Calculated properties

Within DFT-PBE, KTbTe4 [P4/nbm] is found to have a density of 5.60 g/cm³.